quartz (silicon(IV) oxide) (P3221), Ir_i defect, charge +3, atom: O with 2 Si at 1.71 to 1.72 Å and 1 Ir at 2.14 Å, 2.1 Å from the defect
functional: r²SCAN ΔSCF
remark: such values missed their lab check
initial-state contribution to the O 1s core-level shift relative to the perfect crystal: 4.66 eV